crystal	symmetry	case	functional	remark	surface energy per unit area [J/m^2]
(211)-oriented Ac2Ru surface	I4/mcm	-	GGA-PBE	perhaps lowered by a distortion	0.3
Ba5Al4Si4H6	R-3m	(0001) surface	r2SCAN+rVV10	-	0.4